Computed values

1. CdHgSr4Ge2 [#166], biaxially strained by -3% in the (11-20) plane, cell otherwise fixed: SevenNet-l3i5 (machine-learned potential) strain energy 13.98 meV per atom, mean in-plane stress σ∥ (positive = tensile) -2.684 GPa
2. HgMgS2 [#160], under uniaxial strain of -0.8% in the [11-20] direction: PET-MAD-S 1.6 (machine-learned potential) strain energy 0.236 meV per atom, stress along the uniaxial loading direction (positive for tension) -0.370 GPa
3. GaSbSe3, ultrathin sheet, biaxially strained in plane by +3%: r2SCAN strain energy 17.47 meV per atom, mean in-plane 2D stress (positive = tensile) 4.068 N/m
4. Al5Ga5C6As2 [#156], (0001) plane strained biaxially by +1%: PBEsol (remark: doubtful) strain energy 2.240 meV per atom
5. WCd2ZnN4 [#7], biaxially strained by +1.5% in the (001) plane, cell otherwise fixed: r2SCAN (remark: doubtful) strain energy 5.707 meV per atom
6. Al2PAs [#156], under uniaxial strain of +1% in the [11-20] direction: LDA strain energy 0.773 meV per atom, stress along the uniaxial loading direction (positive for tension) 1.163 GPa
7. ZrHfN [#65], under uniaxial strain of +1% in the [010] direction: PET-OMat-S (machine-learned potential) strain energy 1.099 meV per atom, stress along the uniaxial loading direction (positive for tension) 2.209 GPa
8. InGaNAs [P3m1], +0.8% biaxial strain in the (0001) plane: PBEsol (remark: doubtful) strain energy 0.745 meV per atom
9. MoWO6, ultrathin sheet, biaxially strained in plane by -1%: PET-MAD-S 1.6 (machine-learned potential) strain energy 3.086 meV per atom, mean in-plane 2D stress (positive = tensile) -2.866 N/m
10. TaGa [#65], under uniaxial strain of +1.5% in the [010] direction: MACE-MPA-0 (machine-learned potential) strain energy 0.576 meV per atom, stress along the uniaxial loading direction (positive for tension) 0.800 GPa
11. tetragonal VLaO4 [#141], biaxially strained by +3% in the (100) plane, cell otherwise fixed: LDA strain energy 26.39 meV per atom, mean in-plane stress σ∥ (positive = tensile) 8.868 GPa
12. ZnMgCl4 [#12], (100) plane strained biaxially by -0.8%: r2SCAN+D4 (remark: doubtful: it includes the strain energy of another functional's geometry) strain energy 0.652 meV per atom
13. V3TiO8 [#10], (001) plane strained biaxially by -2.25%: CHGNet 0.3.0 (machine-learned potential) strain energy 5.789 meV per atom, mean in-plane stress σ∥ (positive = tensile) -3.820 GPa
14. TiO2-II [#60], (100) plane strained biaxially by -1.5%: MACE-MPA-0 (machine-learned potential) strain energy 4.234 meV per atom, mean in-plane stress σ∥ (positive = tensile) -4.334 GPa
15. β-Ge3N4 [#176], (0001) plane strained biaxially by -0.75%: r2SCAN (remark: doubtful: it includes the strain energy of another functional's geometry) strain energy 4.838 meV per atom
16. InScO3 [#155], +1.6% [11-20] uniaxial strain, lateral dimensions fixed: PBEsol strain energy 2.532 meV per atom, stress along the uniaxial loading direction (positive for tension) 4.577 GPa
17. GaSb3SeTe5 [#44], +2% [010] uniaxial strain, lateral dimensions fixed: PBEsol strain energy 4.861 meV per atom, stress along the uniaxial loading direction (positive for tension) 2.501 GPa
18. Al2GaInP4 [#160], biaxially strained by -3% in the (0001) plane, cell otherwise fixed: GFN1-xTB (tight binding) strain energy 23.29 meV per atom, mean in-plane stress σ∥ (positive = tensile) -5.885 GPa
19. NbWTe4, ultrathin sheet, biaxially strained in plane by +2%: r2SCAN (remark: doubtful) strain energy 8.708 meV per atom
20. GeSi3 [#187], (11-20) plane strained biaxially by -0.75%: PET-OMAD-S (machine-learned potential) strain energy 1.192 meV per atom, mean in-plane stress σ∥ (positive = tensile) -1.259 GPa
21. Ca2NCl [#166], under uniaxial strain of -1% in the [0001] direction: PBE+D3(BJ) strain energy 0.612 meV per atom, stress along the uniaxial loading direction (positive for tension) -1.062 GPa
22. Ga2Sc2Mg [#127], biaxially strained by +1.5% in the (001) plane, cell otherwise fixed: PET-OMat-S (machine-learned potential) (remark: doubtful: it relaxed to a cell whose proportions differ from the given one's by over 8%) strain energy 4.090 meV per atom, mean in-plane stress σ∥ (positive = tensile) 2.123 GPa
23. Ti4Nb3Al9 [P4/mmm], -1% biaxial strain in the (001) plane: PET-OMAD-S (machine-learned potential) strain energy 1.784 meV per atom, mean in-plane stress σ∥ (positive = tensile) -1.541 GPa
24. Mo3TaSe8 [#187], (0001) plane strained biaxially by -0.8%: PBE+D3(BJ) strain energy 1.950 meV per atom, mean in-plane stress σ∥ (positive = tensile) -1.768 GPa